{"formula": "SiOCH, modeled as methylated amorphous SiO2 with 2.8 Si-CH3 and 1.4 OH per nm²", "case": "reaction C-H* + RuO4 → C-(RuO4·H)* at a full inhibitor layer of methanesulfonic acid (bound by MeSO3H + OH* → CH3SO3* + H2O; 0.7 per nm²), 1.45 nm² cell", "xc": "HSE06-D3(BJ)//r2SCAN+rVV10", "remark": "not checked against measurements; one patch of a glass that a learned potential made; the slab may have a lower form", "transition-state energy (relative to the separated reactants) [eV]": 0.66, "activation barrier (from the adsorbed state) [eV]": 1.29, "shift of the transition-state energy by the inhibitor (inhibited less uninhibited surface, each at its best site) [eV]": 0.07, "reaction energy (from the separated reactants to the adsorbed products) [eV]": -1.54}